Simulation summary

Task: estimate the PBEsol on HSE06 geometries result for a pair made of substitutional Sc on the Hf site and H at an interstitial site in ferroelectric orthorhombic HfO2 (charge -1, spin 1/2, about C1 symmetry, nucleus: Hf with 7 O at 2.03 to 2.27 Å, 4.71 Å from the atom with the most spin) (remark: this charge is never the stable one; the electron may be partly the host's own).
Answer: spin density integrated over the atom's Voronoi cell 0.007 electrons

Q: What does r2SCAN on HSE06 geometries give for B on Si's site next to Ge on Si's site in 4H-SiC (space group P63mc) (4H polytype, charge 0, spin 1/2, on the hexagonal site of Si and the hexagonal site of Si, about C1 symmetry, nucleus: C with 4 Si at 1.89 to 1.90 Å, 2.96 Å from the atom with the most spin)?
A: The spin density integrated over the atom's Voronoi cell is 0.058 electrons.